Compound, Space group, System, Functional, Remark, Result
V_O in amorphous Ga-Zn-O (Ga:Zn = 2:1 at. ratio), -, -, HISS, a learned potential made the glass; not checked against measurements, "standard deviation over sites of the lowest single-hop vacancy migration barrier, charge +2 0.57 eV"
ZnSe, -, nickel dopant on a zinc site (Ni(Zn)), hybrid DFT (HSE06), this method missed its lab check, highest stable defect charge state 0.00 e; lowest stable net charge -1 e
polar orthorhombic (Pca21) HfO2 with Sc on 6.25% of the cation sites and compensating vacancies on 1.56% of the O sites, -, "(001) film at +1% biaxial strain, one quasi-random Hf30Sc2O63 cell", HSE06 on r²SCAN+rVV10 geometries, not checked against measurements, calculated energy gap (counting any defect levels) 5.1 eV
Ga2O3 in the amorphous state, -, "O atom (bonded to 3 Ga; 3.55 Å from the defect) (the higher in shift of 2 such) at interstitial H (charge +1; as a hydroxyl; nearest metals Ga at 2.4 Å, Ga at 2.5 Å, Ga at 2.6 Å, Ga at 2.6 Å and Ga at 2.7 Å)", DFT (r2SCAN), "not checked against measurements; a learned potential made the glass; without the cell's charged background, about 0.2 eV higher per unit of positive charge; with the core hole its sign may differ", initial-state chemical shift of the O 1s binding energy from its mean in the defect-free film 0.12 eV; initial-state oxygen 1s core-electron binding energy minus that of the same atom without the defect 0.02 eV
zinc blende Si0.5Ge0.5, -, "fluorine interstitial next to a hydrogen interstitial (F(i)–H(i)), chemically ordered alloy, defect charge 0, point group C_3v", DFT (r2SCAN), -, H-Ge bond distance at the defect in the 64-site cell with one k-point 1.575 Å; F-Si bond distance at the defect in the 64-site cell with one k-point 1.701 Å; total spin magnetic moment 0 μB
"Ru (0001), bare", -, "reaction Hf(NMe2)4 → C8H23HfN4* + H* (by C-H scission; Hf(NMe2)4 = tetrakis(dimethylamido)hafnium) at a full inhibitor layer of 3-hexyne (bound by hexyne → C6H9* + ½ H2; 3.2 per nm²), less one molecule per cell,, supercell area of 1.57 nm²", optB88-vdW//r²SCAN+rVV10, not checked against measurements, "transition-state energy referenced to the reactants at infinite separation 0.26 eV; activation energy E_a referenced to the adsorbed state 1.11 eV; ΔE_TS, inhibited minus uninhibited surface, each at its best site 2.99 eV; energy of the adsorbed products relative to the separated reactants -0.16 eV"
hydroxylated α-cristobalite SiO2(101) with 4.9 single silanols per nm², -, "reaction O-Hf(C5H5)(NMe2)2* + H2O → O-Hf(C5H5)(NMe2)(OH)* + HNMe2 (co-reactant's ligand exchange; following O-H* + HfCp(NMe2)3 → O-Hf(C5H5)(NMe2)2* + HNMe2; the grafted Hf is bonded to one O of the surface), surface supercell of 1.63 nm²", HSE06-D3(BJ)//r²SCAN+rVV10, not checked against measurements, "E_ads of the unreacted molecule (negative = bound) -0.76 eV; reaction energy from separated reactants to separated products -0.65 eV; energy of the adsorbed products relative to the separated reactants, before desorption -0.92 eV; desorption energy of the gaseous product 0.27 eV"
amorphous TiO2 with 4.1 OH/nm², -, "reaction Ru(cymene)(chd) → Ru(cymene)* + chd (Ru(cymene)(chd) = (1,3-cyclohexadiene)(p-cymene)ruthenium), supercell area of 1.46 nm²", r²SCAN+rVV10, this method missed its lab check on barriers; a higher saddle may lie on the way; a lower path may exist; a spin crossing wasn't calculated; one patch of a glass that a learned potential made; the saddle covers only part of the step, activation energy E_a referenced to the adsorbed state 1.68 eV; transition-state energy referenced to the reactants at infinite separation 0.39 eV
InP, -, "gallium dopant on a phosphorus site (Ga(P)), total magnetic moment 1 μB for q = -1 and 0 μB for q = -2", HISS, such values missed their lab check, "vertical emission energy for radiative electron capture at charge state -1 0.14 eV; optical ionization energy (vertical) for electron detrapping from charge -2 0.74 eV; E_em^vert (h⁺ capture, initial q = -2) 0.99 eV; vertical photoionisation energy for hole release from charge state -1 1.59 eV"
Ti2N, P42/mnm, "H migration by the interstitial mechanism, no tunneling, in the fastest direction, along [001], under 1 bar of H2, as if the solution stayed dilute and no compound formed", r²SCAN + harmonic transition-state theory, "not checked against measurements; rough, as the barrier is comparable to kT; beyond the dilute limit, so only a formal value", common logarithm of the permeability coefficient in atoms per metre per second at 100 °C 24.5; common logarithm of the permeability coefficient in atoms per metre per second at 400 °C 22.1; common logarithm of the permeability coefficient in atoms per metre per second at 800 °C 21.0
oxidative addition reaction Ru(C6H6) + SiH2Cl2 → Ru(SiH2Cl)(C6H6)Cl in the gas phase, -, -, PBE0-D3(BJ)//ωB97X-D3(BJ) (ωB97X-V for some structures), the same calculation in ωB97M-V missed its lab check on transition metals' reaction enthalpies, ΔH_rxn at 298 K -199.3 kJ mol⁻¹
reaction 3 Mo(CO)6(g) + 2 SiHCl3(g) → Mo3Si(s) + SiCl4(g) + 18 CO(g) + 2 HCl(g), -, -, RPBE//rev-vdW-DF2, "this method missed its lab check, putting depositions too far uphill", "ΔE_elec of reaction 13.93 eV; Δ_rG at 200 °C, p_i = 1 bar for every gas 2.14 eV; Δ_rG at 300 °C, p_i = 1 bar for every gas -0.11 eV; Δ_rG at 400 °C, p_i = 1 bar for every gas -2.32 eV"
an isolated pair of neutral Mg and Ni atoms, -, "lowest electronic state found, spin-unrestricted", scalar-relativistic r²SCAN, -, ⟨S**2⟩ at r = 0.45 Å 0.00; ⟨S**2⟩ at r = 0.5 Å 0.00; ⟨S**2⟩ at r = 0.6 Å 2.01; ⟨S**2⟩ at r = 0.7 Å 2.01; ⟨S**2⟩ at r = 0.8 Å 2.00; ⟨S**2⟩ at r = 0.9 Å 2.00
surface decomposition of N(CH3)2* to CH3NCH2* + H* on the Si termination of TaSi2(10-12), -, -, harmonic transition-state theory on r²SCAN+rVV10//rev-vdW-DF2, the same calculation in rev-vdW-DF2 missed its lab check on barriers, log10 k_fwd (s⁻¹) at 200 °C -1.7; log10 k_fwd (s⁻¹) at 300 °C 1.0; log10 k_fwd (s⁻¹) at 400 °C 3.0; log10 of the reverse reaction rate per site in s⁻¹ at unit coverages and 300 °C 2.0
pristine GaAs(110), -, "O atom (bonded to H and C, and to Ga of the surface) of intact adsorbed EtOH, areal coverage of 0.74 per square nanometer", r²SCAN ΔSCF on r²SCAN+rVV10 geometries, "its lab check passed, but had no case like this", "O 1s core-level binding energy (CLBE, from the surface's pre-adsorption vacuum level, aligned to one measured peak) 538.41 eV"
"intermediate in the aqueous cleavage of the Si-O bond of SiF-O at a corner of the cage Si4O6, whose other corners bear H (a cluster model of SiO2) by OH⁻", -, "3 further explicit waters, etchant at 1 mol/L, associative path; at this point: adduct", ωB97M-V/SMD//B3LYP-D4, -, bond order (Wiberg) of the Si–O linkage to the departing fragment 0.61; charge of the central Si in Knizia's intrinsic atomic orbital scheme 1.90 e; partial charge on the leaving oxygen from intrinsic atomic orbital analysis -1.01 e